Computed values

Task: estimate the MACE-MPA-0 (machine-learned potential) result for Ta2WMo6 (C2/m) (-2% uniaxial strain along [001]).
Answer: volume 16.1 Å³/atom

Q: What does HSE06 give for Hf3TiCr2Si4 (hafnium titanium chromium silicide) (Amm2) (uniaxial [100] strain of -1%)?
A: The volume is 15.4 Å³/atom.

Task: estimate the GFN1-xTB (tight binding) result for TiMoS2Se2 (P3m1) (+1.5% uniaxial strain along [11-20]) (remark: doubtful: it relaxed to a cell whose proportions differ from the given one's by over 8%).
Answer: volume 18.7 Å³/atom

Q: What does MACE-MPA-0 (machine-learned potential) give for HfV2C2 (hafnium vanadium carbide) (R-3m)?
A: The elastic constant C44 is 74.40 GPa, the Poisson's ratio (Hill average) is 0.295, the longitudinal speed of sound in a polycrystal is 6.308 km/s, the transverse speed of sound in a polycrystal is 3.402 km/s and the elastic Debye temperature is 499.6 K.

Q: What does PBEsol give for the Cr-Pt compound CrPt2 (Immm) (remark: not the ground state; doubtful)?
A: The energy of formation is -0.21 eV/atom.

Q: What does DD-PBE0 give for XeF2 (I4/mmm)?
A: The calculated band gap is 7.22 eV.

Task: estimate the r2SCAN result for Pb2Hg3SnS6 (P3m1).
Answer: energy of formation -0.36 eV/atom

Q: What does r2SCAN+D3(BJ) give for Pd2S3 (palladium sulfide) (R-3m) (at 4.5 GPa)?
A: The lattice constant a is 3.537 Å, the lattice constant c is 44.74 Å, the density is 6.353 g/cm³, the mean distance to the nearest neighbour is 2.344 Å and the mean distance from the Pd site to its first shell of neighbours is 2.350 Å.

Q: What does rVV10 give for C20H10N2 (P-1) (at 3 GPa)?
A: The mean electron mass is 2.18 m_e.

Q: What does r2SCAN-L give for MgCr5S8 (magnesium chromium sulfide) (F-43m)?
A: The density of states within about 0.4 eV of the Fermi level is 0.297 states/eV per atom, the spin polarisation near the Fermi level is 99.89 % and the largest spin moment on one atom is 3.551 μB.

Task: estimate the PBEsol result for the Ag-Ni compound Ag5Ni3 (Amm2).
Answer: energy of formation 0.16 eV/atom

Task: estimate the PET-OMat-S (machine-learned potential) result for VAg8 (I4/mmm).
Answer: shear modulus (Hill average) 22.73 GPa, Young's modulus (Hill average) 62.61 GPa, elastic constant C11 121.3 GPa, elastic constant C12 55.90 GPa, elastic constant C13 79.03 GPa and elastic constant C33 93.74 GPa

Task: estimate the PBEsol result for CaCd2P2 (P-3m1) (remark: doubtful).
Answer: mean electronic relative permittivity 12.15 and long-wavelength refractive index (mean over directions) 3.486

Q: What does r2SCAN give for CrMoO6 (chromium molybdenum oxide) (P4/mmm) (at 5 GPa)?
A: The density of states within about 0.2 eV of the Fermi level is 0.436 states/eV per atom.

Task: estimate the r2SCAN+D3(BJ) result for HgCl2 (Cmc21) (on the lattice of HgBr2) (remark: doubtful).
Answer: hole mass (harmonic mean over directions) 1.587 m_e

Q: What does GLLB-SC give for Na2SeS (P6_3mc) (ε_biax = -1.6% in the (10-10) plane)?
A: The mean electron mass is 0.50 m_e.